Calculated properties

formula, symmetry, functional, volume per atom [Å3/atom]
Pd4Ag, #71, MACE-MPA-0 (machine-learned potential), 16.0
Pt2AuSn6, #162, r²SCAN, 25.1